Formula, Symmetry, Method, Offset of the lowest direct bandgap above the fundamental bandgap (HSE06 hybrid functional with spin–orbit interaction) [eV], Eg(HSE06) − Eg(HSE06+SOC) [eV]
SiSe, P21/c, HSE06 with spin-orbit coupling, 0.00, 0.01
NaCaSbTe₃, Imm2, HSE06 with spin-orbit coupling, 0.03, 0.08
Cu₂Se (copper selenide), P4₃2₁2, HSE06 with spin-orbit coupling, 0.27, 0.03
CuHgBeAlTe₄, P222₁, HSE06 with spin-orbit coupling, 0.00, 0.24
Cd₃ZnTe₄ (cadmium zinc telluride), I4̄2m, HSE06 with spin-orbit coupling, 0.00, 0.30
CuTaO3, R-3c, HSE06 with spin-orbit coupling, 0.02, 0.04
HgAl₂SiAs₄, I4̄, HSE06 with spin-orbit coupling, 0.00, 0.12
BaPdS₂ (barium palladium sulfide), Cmcm, HSE06 with spin-orbit coupling, 0.00, 0.01